According to PBEsol on HSE06 geometries, substitutional hafnium on the aluminum site neighboring substitutional carbon on the nitrogen site in wurtzite aluminum nitride (No. 186) (charge -1, spin 1/2, about Cs symmetry, nucleus: Al with 4 N at 1.85 to 1.91 Å, 5.29 Å from the atom with the most spin) has an aluminum-27 nuclear quadrupole coupling eQV_zz/h of 2.24 MHz and an atomic spin population (Voronoi partitioning) of 0.013 electrons.
According to PBEsol on HSE06 geometries, substitutional zinc on the aluminum site neighboring substitutional calcium on the aluminum site in corundum (aluminum oxide) (charge -1, spin 1/2, about C1 symmetry, nucleus: Al with 6 O at 1.85 to 1.98 Å, 1.85 Å from the atom with the most spin) has an aluminum-27 nuclear quadrupole coupling eQV_zz/h of -2.53 MHz and an atomic spin population (Voronoi partitioning) of -0.003 electrons.